MgZnO2 [C2/m], H substituting for O (next to 5 Mg and 1 Zn), 1 in 18 by DFT (r2SCAN) → a-axis length 9.977 Å, lattice parameter b 3.008 Å, c-axis lattice parameter 8.601 Å, avg. dopant–NN distance (6 neighbors) 2.224 Å, ΔV/V (per-atom volumes) 2.163 %
CdHg3Zn2S6 [Cm] by DFT (PBEsol) → a-axis length 6.952 Å, lattice parameter b 4.014 Å, c-axis lattice parameter 20.03 Å